Computed values

BaAl₂TiO₆ (P4/mmm, No. 123)
functional: GGA-PBEsol
volume: 10 Å³/atom

ScInGaN₃ (P3m1, No. 156), +0.75% [11̄00] uniaxial strain
functional: GGA-PBE
lowest optical phonon at the zone centre (negative if imaginary): 87.86 cm⁻¹

BiInSe₂Te, atomically thin sheet, under an in-plane biaxial strain of -1%
functional: revPBE+D3
remark: doubtful: the k-points may have missed a band edge, or a crossing of bands
theoretical band gap: 0.9 eV

GaAlNAs (P3m1, No. 156), -2.4% equibiaxial strain in (0001)
functional: GGA-PBEsol
strain normal to the (0001) plane: 1.224 %